Relaxed structures from a DFT study of an O vacancy near the interface of amorphous SiO2 on β-Ga2O3(010)

They can include metastable forms and reference structures, such as a clean host or a free molecule. Learned potentials proposed many of the starting structures, and made any amorphous part.

A periodic cell (Ga64O175Si40), relaxed in r2SCAN:
279
Lattice="12.2476 0 0 -2.7362 11.2917 0 0 0 24.9266" pbc="T T T"
O 1.23 3.07 0.208
O 8.761 5.12 0.358
O 9.956 2.72 0.46
Ga 6.749 5.11 0.548
Ga 9.803 6.717 0.464
O 7.65 10.49 0.55
Ga 0.23 4.532 0.625
Ga 4.133 0.903 0.671
O 6.121 1.348 0.826
O 5.268 4.185 0.777
O 4.611 7.033 0.808
O 8.412 8.05 0.772
O 3.978 9.611 0.787
O 1.136 6.1 0.886
O 2.234 0.653 0.992
O 0.569 8.792 1.007
Ga 5.571 10.366 0.994
Ga -2.127 11.172 0.989
Ga 2.896 6.399 1.224
O -1.49 6.809 2.044
O -0.708 4.124 2.21
Ga 0.423 7.438 2.228
Ga 2.897 9.533 2.216
O -2.216 9.762 2.185
O 0.006 1.161 2.284
Ga 4.472 3.832 2.303
O 6.951 5.902 2.297
O 1.799 10.962 2.336
Ga 7.098 1.542 2.41
Ga 1.867 1.814 2.391
O 3.777 2.131 2.359
O 7.841 3.232 2.378
Ga 9.758 3.406 2.4
Ga 5.674 7.206 2.421
O 6.333 8.937 2.361
O 8.362 0.196 2.507
O 3.158 5.12 2.515
O 2.447 7.702 2.517
Ga 8.272 9.082 2.48
O 9.269 4.821 3.746
Ga 9.886 6.573 3.696
Ga -1.072 9.918 3.705
O 2.281 0.391 3.84
Ga 11.237 0.891 3.763
O 10.033 2.264 3.838
O 1.529 2.955 3.842
Ga 0.276 4.301 3.792
Ga 7.258 4.571 3.777
O 0.87 6.053 3.84
O 0.051 8.495 3.796
O 3.947 9.648 3.832
Ga 4.299 0.687 3.857
O 6.104 1.33 3.926
O 5.426 4.003 3.889
O 4.727 6.924 3.941
O 8.609 7.89 3.852
Ga 5.774 10.213 3.941
O 7.832 10.441 3.862
Ga 2.871 6.329 4.014
O -0.051 1.121 5.338
Ga 1.784 1.621 5.268
O 7.767 3.205 5.334
O 7.031 5.717 5.347
O -1.457 6.722 5.292
O -2.044 9.732 5.298
O 8.335 0.073 5.448
Ga 7.138 1.463 5.437
O 3.715 2.026 5.387
Ga 9.756 3.452 5.369
Ga 4.413 3.772 5.416
O -0.64 4.018 5.355
Ga 5.784 7.056 5.45
Ga 0.367 7.323 5.372
O 2.351 7.628 5.419
O 6.346 8.844 5.366
Ga 8.364 9.104 5.382
Ga 2.953 9.405 5.352
O 1.712 10.765 5.385
O 3.13 5.092 5.46
O 2.249 0.425 6.836
O 9.942 2.184 6.809
Ga 0.522 4.061 6.838
O 9.229 4.724 6.812
Ga 9.788 6.495 6.828
O 8.583 7.888 6.832
Ga 4.238 0.648 6.913
Ga 11.178 0.851 6.853
O 6.065 1.217 6.912
Ga 7.239 4.496 6.863
O 0.908 5.945 6.894
O 0.113 8.474 6.907
O 3.938 9.564 6.905
Ga -1.053 9.895 6.861
Ga 5.795 10.12 6.908
O 7.835 10.393 6.865
O 5.389 3.928 6.969
Ga 2.901 6.278 6.982
O 4.775 6.85 6.966
Ga 1.692 2.012 8.063
O 0.011 1.028 8.331
O 7.738 3.087 8.318
Ga 9.755 3.333 8.313
O -0.676 3.964 8.28
Ga 8.338 9.079 8.343
O 8.293 0.046 8.404
O 3.689 2.027 8.398
O 7.106 5.684 8.385
O -1.505 6.636 8.394
Ga 0.345 7.203 8.429
O 2.338 7.584 8.422
O 6.318 8.822 8.386
Ga 2.924 9.358 8.442
O -2.058 9.643 8.386
O 1.685 10.732 8.442
Ga 7.037 1.378 8.464
O 3.143 5.067 8.464
Ga 5.825 7.006 8.505
Ga 4.457 3.782 8.606
O 10.098 2.081 9.809
O 1.417 2.784 9.774
Ga 0.232 4.185 9.84
O 9.326 4.559 9.754
O 8.501 7.798 9.76
O 7.818 10.371 9.834
Ga 4.146 0.666 9.942
Ga 11.304 0.745 9.896
Ga 7.371 4.362 9.876
O 0.888 5.885 9.927
Ga 9.707 6.389 9.894
Ga 5.787 10.151 9.85
O 2.291 0.123 10.045
O 5.97 1.202 9.967
Ga 2.884 6.286 9.975
O 4.783 6.886 9.996
O -0.075 8.193 10.023
O 3.92 9.613 9.961
Ga -1.078 9.68 9.953
O 5.524 4.109 10.074
Ga 1.764 1.619 11.19
O 7.849 3.07 11.211
Ga 9.719 3.145 11.298
O 3.485 5.066 11.344
O 2.373 7.543 11.325
Ga 8.125 8.752 11.307
O 3.601 1.885 11.359
O -0.672 3.805 11.425
Ga 5.306 5.749 11.369
O 7.238 5.704 11.393
O 9.892 9.57 11.388
O 8.127 0.126 11.468
Ga 6.935 1.546 11.528
O 6.308 9.176 11.487
O 0.06 0.82 11.57
Ga 0.573 7.143 11.648
Ga 3.052 9.201 11.572
O 9.853 6.184 11.7
O 1.607 10.367 11.825
Ga 3.435 3.504 12.167
O 1.631 3.135 12.511
Si 8.414 6.243 12.481
Si -2.256 10.769 12.482
Si 5.546 10.181 12.564
O -0.062 8.479 12.725
Si 0.293 4.106 12.766
O 0.598 5.656 12.759
O 8.11 7.771 12.838
O 9.814 2.275 12.894
O -0.722 11.05 12.897
O 5.877 1.536 12.967
O 4.149 9.546 12.968
Si 0.53 9.932 12.99
O 5.092 6.27 13.127
O 4.589 3.751 13.707
O 9.006 10.439 13.674
O 8.508 5.3 13.785
O 6.411 10.662 13.816
O -0.386 3.446 14.069
Si 5.726 2.54 14.173
Si 10.525 2.544 14.3
Si 4.542 5.39 14.318
O 7.084 3.275 14.535
O 1.056 9.977 14.522
Si 7.774 10.872 14.648
O 2.995 5.528 14.809
O 10.797 1.116 15.036
Si 8.288 4.251 14.985
O 9.594 3.39 15.306
O 5.085 1.818 15.441
O 5.522 5.433 15.573
O 1.289 7.489 15.617
Si 1.251 9.111 15.868
O 7.687 9.915 15.931
Si 2.328 6.317 16.078
O 7.924 4.964 16.38
O 7.061 7.399 16.421
O 2.665 9.543 16.52
O 5.184 9.224 16.579
Si 6.63 5.877 16.662
O 3.596 7.086 16.752
Si 6.751 8.927 16.795
Si 4.646 2.004 16.97
O 0.141 9.491 16.985
O 3.128 1.469 17.068
O 1.633 5.255 17.119
Si 3.819 8.639 17.181
O 4.709 3.564 17.415
O 5.604 1.176 17.977
O 6.111 5.599 18.175
O 0.831 1.893 18.317
O 10.553 2.174 18.406
O 6.992 9.105 18.365
Si 2.348 1.393 18.48
O 7.998 2.022 18.538
O 8.795 10.988 18.464
Si -0.007 9.685 18.587
Si 5.276 4.335 18.74
Si 1.096 5.468 18.66
O -0.516 5.386 18.77
O 3.719 8.62 18.805
Si 11.752 1.236 18.928
O 1.595 6.967 18.96
O -1.154 8.654 19.036
O -0.459 11.171 18.99
Si 6.536 1.741 19.179
Si 9.281 2.69 19.253
O 9.4 4.294 19.389
O 1.346 9.455 19.447
Si 7.861 9.993 19.359
O 3.125 2.334 19.531
O 6.079 3.239 19.626
Si 2.368 8.213 19.615
O 4.1 4.817 19.73
O 1.613 4.442 19.815
Si 10.577 5.28 19.903
O 9.854 6.684 20.168
Si 2.999 3.756 20.308
Si 10.149 8.253 20.263
O 8.742 9.005 20.255
O 6.469 0.709 20.41
O 6.93 10.848 20.365
O 11.688 1.181 20.567
O 9.287 2.123 20.773
O 2.661 7.813 21.137
Si 10.197 0.856 21.208
O -0.968 4.862 21.322
O -1.397 8.673 21.658
Si 5.761 0.374 21.834
O 4.251 0.938 21.825
O 3.226 3.41 21.874
O 3.225 10.097 22.159
Si 2.858 8.573 22.544
O 10.101 0.597 22.752
Si 3.455 2.015 22.768
Si 11.136 4.227 22.785
O -0.199 2.9 22.886
O 6.562 1.2 22.967
O 1.937 1.446 22.992
O 9.556 3.83 22.961
Si -1.877 8.733 23.183
O 4.08 7.734 23.26
O 1.511 8.431 23.435
O 8.823 9.311 23.36
O 10.332 7.262 23.795
Si 0.793 2.099 23.886
O -0.876 9.702 24.01
O 6.394 6.274 24.064
O 4.103 2.216 24.204
O -0.839 5.022 24.176
Si 5.303 7.428 24.243
O 6.228 8.815 24.307
Si 7.033 1.562 24.422
O 7.516 3.136 24.392
O 1.549 10.781 24.444
O -0.128 0.862 24.506
Ga 10.222 0.944 24.491
Si 9.025 3.719 24.457
Si 0.716 9.438 24.48
Si 7.813 9.096 24.577
O 8.354 0.641 24.784

A periodic cell (Ga64O175Si40), relaxed in r2SCAN:
279
Lattice="12.2476 0 0 -2.7362 11.2917 0 0 0 24.9266" pbc="T T T"
O 1.216 3.129 0.102
O 9.934 2.741 0.44
O 8.751 5.148 0.357
Ga 6.724 5.111 0.536
Ga 9.782 6.748 0.472
O 7.622 10.522 0.535
Ga 0.216 4.556 0.582
Ga 4.097 0.939 0.693
O 6.092 1.375 0.841
O 5.236 4.2 0.775
O 4.599 7.059 0.795
O 8.402 8.087 0.773
O 3.969 9.639 0.796
O 1.116 6.123 0.883
O 2.211 0.695 1.035
O 0.535 8.814 0.999
Ga 5.559 10.4 0.998
Ga -2.16 11.239 1.007
Ga 2.879 6.427 1.212
O -1.507 6.839 2.048
O -0.74 4.151 2.165
Ga 0.408 7.47 2.227
Ga 2.887 9.563 2.228
O -2.231 9.811 2.196
O -0.01 1.202 2.316
Ga 4.447 3.848 2.307
O 6.933 5.915 2.283
Ga 7.054 1.55 2.436
O 3.775 2.143 2.392
O 7.82 3.232 2.384
Ga 9.74 3.406 2.388
Ga 5.667 7.229 2.404
O 6.329 8.961 2.362
O 1.774 10.974 2.38
O 8.335 0.216 2.518
Ga 1.876 1.766 2.521
O 3.154 5.154 2.505
O 2.437 7.729 2.509
Ga 8.271 9.106 2.484
Ga 0.234 4.337 3.744
O 9.241 4.833 3.73
Ga 9.868 6.582 3.69
Ga -1.065 9.977 3.714
Ga 11.245 0.903 3.802
O 10.016 2.262 3.83
O 1.518 3.03 3.836
Ga 7.248 4.588 3.758
O 0.859 6.08 3.826
O 8.585 7.894 3.846
O 0.043 8.529 3.799
O 3.945 9.659 3.844
O 2.267 0.441 3.928
Ga 4.25 0.69 3.916
O 5.424 4.011 3.885
O 4.729 6.945 3.931
Ga 5.772 10.226 3.942
O 7.822 10.452 3.88
O 6.076 1.328 3.963
Ga 2.873 6.345 4.001
O -0.703 4.064 5.299
O -1.467 6.741 5.282
Ga 0.367 7.324 5.348
O -2.054 9.718 5.296
O -0.038 1.112 5.371
O 7.761 3.196 5.35
Ga 9.741 3.439 5.356
Ga 4.434 3.771 5.423
O 3.164 5.106 5.439
O 7.023 5.708 5.353
Ga 5.779 7.052 5.442
O 2.351 7.628 5.415
O 6.344 8.841 5.38
Ga 8.359 9.096 5.378
Ga 2.954 9.403 5.359
O 1.708 10.757 5.439
O 8.335 0.07 5.462
Ga 7.132 1.454 5.456
Ga 1.714 1.973 5.491
O 3.709 2.039 5.454
Ga 0.554 4.003 6.731
O 9.946 2.167 6.811
O 9.232 4.708 6.822
Ga 9.795 6.476 6.815
O 8.585 7.866 6.827
Ga -1.047 9.851 6.833
O 2.271 0.366 6.944
Ga 11.189 0.839 6.868
Ga 7.241 4.479 6.862
O 0.916 5.916 6.875
O 0.125 8.445 6.908
O 3.946 9.547 6.915
Ga 5.802 10.11 6.908
O 7.839 10.377 6.888
Ga 4.259 0.636 6.96
O 6.084 1.192 6.95
O 5.394 3.907 6.99
Ga 2.9 6.245 6.968
O 4.774 6.836 6.964
O -0.599 3.88 8.225
O 7.753 3.071 8.337
Ga 9.788 3.329 8.295
Ga 8.339 9.046 8.329
O 8.318 0.022 8.422
O -0.029 0.962 8.4
O 7.114 5.664 8.393
O -1.489 6.596 8.382
Ga 0.358 7.15 8.4
O 2.346 7.548 8.422
O 6.331 8.793 8.397
Ga 2.934 9.318 8.441
O -2.056 9.614 8.373
Ga 1.824 1.419 8.476
Ga 7.066 1.359 8.493
O 3.748 1.948 8.479
O 3.14 5.023 8.457
Ga 5.825 6.977 8.495
O 1.714 10.699 8.521
Ga 4.447 3.732 8.616
O 9.359 4.543 9.741
O 10.089 2.08 9.821
O 1.46 2.693 9.82
Ga 0.303 4.119 9.779
O 8.537 7.779 9.756
Ga 7.378 4.342 9.866
O 0.904 5.842 9.917
Ga 9.735 6.367 9.892
Ga -1.097 9.627 9.936
Ga 5.792 10.107 9.852
O 7.816 10.322 9.889
O 2.255 0.135 9.977
Ga 11.242 0.718 9.957
O 6.038 1.179 10.026
Ga 2.89 6.253 9.956
O 4.78 6.86 9.985
O -0.076 8.153 10.011
O 3.938 9.582 9.96
Ga 4.252 0.56 10.085
O 5.527 4.083 10.084
O 7.876 3.098 11.237
Ga 1.758 1.616 11.331
Ga 9.751 3.196 11.287
O 3.487 5.041 11.34
O 2.381 7.524 11.315
Ga 8.113 8.732 11.288
O 3.606 1.815 11.43
O -0.61 3.784 11.393
Ga 5.315 5.73 11.355
O 7.246 5.706 11.379
O 9.911 9.545 11.392
O 8.184 0.102 11.482
O 6.281 9.11 11.495
O 0.049 0.793 11.609
Ga 7.026 1.546 11.566
Ga 0.582 7.123 11.625
Ga 3.082 9.165 11.558
O 9.863 6.129 11.703
O 1.62 10.387 11.743
Ga 3.488 3.481 12.163
Si 8.42 6.227 12.476
Si -2.251 10.732 12.492
O 1.671 3.144 12.553
Si 5.561 10.147 12.568
O -0.022 8.499 12.686
Si 0.314 4.112 12.754
O 0.597 5.664 12.763
O 8.145 7.763 12.825
O -0.7 11.064 12.842
O 9.828 2.295 12.874
O 5.924 1.525 12.978
O 4.137 9.562 12.971
Si 0.56 9.949 12.951
O 5.094 6.264 13.11
O 4.625 3.744 13.705
O 9.062 10.404 13.721
O 8.491 5.296 13.789
O 6.453 10.607 13.809
O -0.372 3.443 14.05
Si 5.752 2.527 14.185
Si 10.537 2.547 14.284
Si 4.559 5.388 14.311
O 1.092 10 14.478
O 7.108 3.252 14.57
Si 7.799 10.853 14.656
O 3.012 5.523 14.803
O 10.803 1.109 15.006
Si 8.303 4.249 14.996
O 9.62 3.397 15.299
O 5.087 1.806 15.441
O 5.546 5.439 15.559
O 1.31 7.508 15.574
Si 1.269 9.128 15.835
O 7.702 9.92 15.952
Si 2.335 6.329 16.058
O 7.941 4.967 16.389
O 7.075 7.402 16.418
O 2.678 9.559 16.494
O 5.195 9.228 16.571
Si 6.644 5.88 16.661
O 3.601 7.098 16.734
Si 6.759 8.926 16.804
O 0.146 9.503 16.944
O 3.115 1.493 17.047
Si 4.639 2.012 16.966
O 1.624 5.282 17.101
Si 3.824 8.651 17.169
O 4.713 3.575 17.398
O 5.583 1.183 17.985
O 6.107 5.608 18.167
O 0.812 1.904 18.293
O 10.535 2.186 18.384
O 6.99 9.095 18.375
O 8.773 11.002 18.439
Si 2.33 1.409 18.458
O 7.98 2.029 18.531
Si 1.085 5.488 18.645
Si -0.011 9.697 18.551
Si 5.267 4.346 18.731
O -0.528 5.409 18.744
O 3.716 8.633 18.789
Si 11.734 1.248 18.908
O -0.473 11.181 18.948
O 1.594 6.982 18.955
O -1.153 8.667 19.015
Si 6.522 1.753 19.183
Si 9.266 2.705 19.234
O 9.381 4.311 19.348
O 1.345 9.477 19.405
Si 7.853 10.01 19.353
O 3.106 2.345 19.512
O 6.066 3.254 19.621
Si 2.362 8.236 19.602
O 4.082 4.827 19.709
O 1.596 4.452 19.794
Si 10.553 5.299 19.868
O 9.829 6.706 20.121
Si 10.147 8.269 20.245
Si 2.982 3.766 20.294
O 8.754 9.045 20.253
O 6.912 10.867 20.346
O 6.46 0.732 20.421
O 11.674 1.186 20.545
O 9.284 2.147 20.757
O 2.648 7.86 21.129
Si 10.183 0.871 21.194
O -1.006 4.876 21.289
O -1.401 8.659 21.649
Si 5.749 0.405 21.848
O 4.233 0.952 21.825
O 3.208 3.422 21.858
O 3.229 10.13 22.176
Si 2.858 8.604 22.545
O 10.075 0.6 22.735
Si 11.097 4.234 22.75
Si 3.424 2.028 22.764
O -0.268 2.884 22.827
O 9.512 3.858 22.944
O 6.535 1.249 22.977
O 1.903 1.458 22.956
O 4.08 7.752 23.243
Si -1.876 8.751 23.178
O 1.518 8.463 23.443
O 8.823 9.334 23.357
Si 0.754 2.127 23.836
O 10.333 7.29 23.811
O -0.868 9.733 23.973
O -0.853 5.033 24.127
O 6.379 6.279 24.053
O 4.063 2.232 24.203
Si 5.298 7.443 24.231
O 6.225 8.826 24.291
Si 7.004 1.598 24.438
O 7.488 3.175 24.409
Si 9.005 3.751 24.449
O -0.153 0.898 24.503
Ga 10.195 0.97 24.472
Si 0.706 9.468 24.48
O 1.537 10.812 24.472
Si 7.805 9.125 24.569
O 8.327 0.674 24.785

A periodic cell (Ga64O175Si40, charge +1, net moment 1 μB), relaxed in r2SCAN:
279
Lattice="12.2476 0 0 -2.7362 11.2917 0 0 0 24.9266" pbc="T T T"
O 1.22 3.061 0.236
O 8.755 5.129 0.36
O 9.944 2.729 0.467
Ga 6.736 5.109 0.532
Ga 9.797 6.725 0.45
Ga 0.219 4.537 0.61
O 7.63 10.493 0.55
Ga 4.129 0.913 0.66
O 6.107 1.358 0.829
O 5.252 4.192 0.783
O 4.602 7.037 0.8
O 8.401 8.056 0.766
O 3.976 9.613 0.791
O 1.13 6.1 0.885
O 2.237 0.649 1
O 0.574 8.803 1.002
Ga 5.563 10.379 0.988
Ga -2.122 11.168 0.978
Ga 2.892 6.398 1.215
O -1.497 6.818 2.039
O -0.724 4.13 2.196
Ga 0.416 7.443 2.209
Ga 2.888 9.533 2.212
O -2.223 9.761 2.176
O 0.013 1.152 2.296
Ga 4.461 3.837 2.309
O 6.938 5.903 2.292
O 1.793 10.962 2.346
Ga 7.075 1.54 2.417
Ga 1.856 1.84 2.364
O 3.767 2.135 2.374
O 7.825 3.228 2.394
Ga 9.743 3.402 2.391
Ga 5.665 7.212 2.407
O 6.326 8.944 2.373
O 8.345 0.201 2.512
O 3.145 5.123 2.516
O 2.443 7.701 2.514
Ga 8.263 9.085 2.468
O 9.251 4.822 3.745
Ga 9.876 6.572 3.685
Ga -1.076 9.925 3.679
Ga 11.245 0.897 3.775
O 10.027 2.259 3.836
O 1.517 2.96 3.837
Ga 0.274 4.312 3.755
Ga 7.241 4.582 3.761
O 0.862 6.062 3.841
O 8.6 7.893 3.844
O 0.056 8.511 3.784
O 3.935 9.656 3.838
O 2.283 0.391 3.857
Ga 4.287 0.68 3.863
O 6.084 1.335 3.944
O 5.411 4.005 3.9
O 4.725 6.928 3.936
Ga 5.765 10.217 3.936
O 7.833 10.449 3.871
Ga 2.867 6.342 4.003
Ga 1.79 1.621 5.255
O -0.691 4.05 5.301
O -1.464 6.742 5.285
Ga 0.364 7.351 5.343
O -2.055 9.743 5.277
O -0.037 1.15 5.369
Ga 7.127 1.456 5.448
O 3.681 2.035 5.436
O 7.753 3.198 5.351
Ga 9.72 3.442 5.351
Ga 4.395 3.779 5.424
O 7.027 5.713 5.351
Ga 5.785 7.058 5.439
O 2.35 7.639 5.417
O 6.342 8.849 5.375
Ga 8.352 9.108 5.364
Ga 2.947 9.417 5.356
O 1.705 10.783 5.427
O 8.331 0.073 5.452
O 3.113 5.101 5.458
O 9.953 2.184 6.811
Ga 0.412 4.199 6.773
O 9.233 4.715 6.817
Ga 9.775 6.492 6.813
O 8.584 7.893 6.822
Ga -1.07 9.859 6.827
O 2.226 0.406 6.892
Ga 11.19 0.855 6.876
O 6.08 1.209 6.943
Ga 7.225 4.485 6.86
O 0.89 6.001 6.88
O 0.126 8.487 6.901
O 3.937 9.566 6.911
Ga 5.795 10.125 6.906
O 7.841 10.398 6.875
Ga 4.264 0.66 6.964
O 5.373 3.916 6.979
Ga 2.91 6.285 6.97
O 4.776 6.849 6.959
O 7.738 3.081 8.329
Ga 9.752 3.328 8.306
O -0.621 3.898 8.266
Ga 8.327 9.069 8.329
O 8.307 0.041 8.416
O -0.019 0.995 8.398
O 3.709 1.975 8.422
O 3.114 5.043 8.443
O 7.109 5.679 8.382
O -1.495 6.618 8.375
Ga 0.346 7.208 8.416
O 2.338 7.574 8.42
O 6.324 8.812 8.389
Ga 2.928 9.343 8.44
O -2.064 9.642 8.37
Ga 1.84 1.399 8.516
Ga 7.046 1.37 8.497
Ga 5.823 6.994 8.495
O 1.698 10.723 8.521
Ga 4.424 3.748 8.607
O 9.345 4.556 9.735
O 10.084 2.097 9.823
O 1.455 2.701 9.83
Ga 0.311 4.134 9.815
O 8.533 7.798 9.751
Ga 7.364 4.359 9.868
O 0.893 5.865 9.916
Ga 9.724 6.378 9.887
Ga -1.121 9.636 9.946
Ga 5.789 10.134 9.853
O 7.813 10.346 9.871
O 2.255 0.136 9.981
Ga 11.242 0.738 9.96
O 6.019 1.189 10.03
Ga 2.88 6.265 9.956
O 4.769 6.872 9.978
O -0.079 8.181 10.016
O 3.931 9.604 9.958
O 5.513 4.095 10.065
Ga 4.259 0.511 10.156
O 7.869 3.109 11.227
Ga 9.743 3.21 11.297
O 3.477 5.043 11.324
O 2.374 7.537 11.313
Ga 8.105 8.733 11.294
Ga 1.749 1.636 11.356
O 3.596 1.827 11.426
O -0.615 3.795 11.408
Ga 5.301 5.744 11.355
O 7.233 5.717 11.371
O 9.894 9.558 11.396
O 8.18 0.118 11.478
O 6.28 9.131 11.487
O 0.044 0.804 11.61
Ga 7.019 1.561 11.57
Ga 0.578 7.134 11.637
Ga 3.093 9.166 11.561
O 9.851 6.139 11.696
O 1.62 10.401 11.734
Ga 3.49 3.494 12.173
Si 8.409 6.229 12.476
Si -2.26 10.743 12.5
O 1.669 3.161 12.563
Si 5.564 10.165 12.57
O -0.032 8.52 12.674
Si 0.308 4.125 12.773
O 0.593 5.678 12.768
O 8.131 7.764 12.826
O -0.704 11.08 12.834
O 9.824 2.306 12.878
O 5.911 1.536 12.973
O 4.139 9.577 12.969
Si 0.554 9.965 12.955
O 5.075 6.278 13.104
O 4.627 3.758 13.7
O 9.062 10.411 13.73
O 8.485 5.289 13.778
O 6.458 10.62 13.805
O -0.377 3.454 14.062
Si 5.745 2.534 14.188
Si 10.531 2.555 14.293
Si 4.555 5.403 14.314
O 1.092 10.006 14.474
O 7.103 3.252 14.572
Si 7.798 10.861 14.668
O 3.007 5.527 14.799
O 10.804 1.118 15.008
Si 8.296 4.253 14.999
O 9.612 3.402 15.304
O 5.069 1.812 15.434
O 5.55 5.457 15.553
O 1.305 7.512 15.567
Si 1.267 9.13 15.837
O 7.699 9.93 15.96
Si 2.328 6.33 16.058
O 7.938 4.977 16.387
O 7.082 7.412 16.435
O 2.678 9.561 16.488
O 5.193 9.227 16.561
Si 6.643 5.891 16.667
O 3.595 7.1 16.729
Si 6.755 8.935 16.814
O 0.146 9.506 16.944
Si 4.636 2.014 16.966
O 3.114 1.49 17.054
O 1.618 5.278 17.095
Si 3.823 8.652 17.164
O 4.713 3.577 17.398
O 5.592 1.184 17.972
O 6.106 5.608 18.17
O 0.818 1.905 18.31
O 10.541 2.188 18.401
O 6.971 9.12 18.384
Si 2.335 1.404 18.467
O 7.987 2.034 18.529
O 8.78 11.003 18.469
Si 1.089 5.48 18.644
Si -0.008 9.693 18.553
Si 5.27 4.343 18.733
O -0.522 5.397 18.76
O 3.718 8.631 18.784
Si 11.74 1.253 18.928
O 1.596 6.976 18.945
O -1.148 8.659 19.015
O -0.469 11.176 18.956
Si 6.528 1.749 19.174
Si 9.269 2.704 19.247
O 9.391 4.309 19.384
O 1.348 9.469 19.408
Si 7.856 10.005 19.371
O 3.117 2.337 19.521
O 6.068 3.247 19.619
Si 2.365 8.227 19.594
O 4.09 4.822 19.718
O 1.606 4.448 19.793
Si 10.574 5.288 19.896
O 9.867 6.697 20.173
O 8.751 9.014 20.247
Si 2.989 3.761 20.295
Si 10.159 8.267 20.252
O 6.463 0.719 20.406
O 6.929 10.854 20.384
O 11.677 1.205 20.567
O 9.271 2.134 20.766
O 2.652 7.837 21.121
Si 10.188 0.874 21.209
O -0.972 4.856 21.314
O -1.393 8.698 21.651
Si 5.758 0.387 21.831
O 4.246 0.947 21.825
O 3.21 3.415 21.864
O 3.224 10.111 22.164
Si 2.85 8.586 22.532
O 10.094 0.625 22.755
Si 3.447 2.026 22.762
Si 11.129 4.233 22.779
O -0.197 2.913 22.902
O 6.554 1.218 22.966
O 1.933 1.45 23.003
O 9.551 3.83 22.962
Si -1.881 8.749 23.174
O 4.066 7.739 23.253
O 1.501 8.443 23.423
O 8.818 9.328 23.359
O 10.327 7.278 23.785
Si 0.789 2.101 23.894
O -0.885 9.714 24.017
O 6.381 6.274 24.055
O 4.093 2.23 24.202
O -0.851 5.036 24.17
Si 5.292 7.432 24.229
O 6.218 8.817 24.298
Si 7.021 1.576 24.422
O 7.503 3.153 24.404
O 1.549 10.788 24.444
O -0.136 0.867 24.516
Ga 10.212 0.952 24.494
Si 9.017 3.729 24.456
Si 0.712 9.447 24.471
Si 7.802 9.102 24.568
O 8.342 0.657 24.79
